[DFT-PBEsol] Ba₃La₃YO₉ [No. 146]: mixing energy relative to Ba₃Y₄O₉ and Ba₃La₄O₉ in the R3 structure = 15.51 meV/atom
[mBEEF] Ba₃La₂Y₂O₉ [No. 146] (remark: doubtful: it includes the strain energy of another functional's geometry): mixing energy relative to Ba₃Y₄O₉ and Ba₃La₄O₉ in the R3 structure = -3.813 meV/atom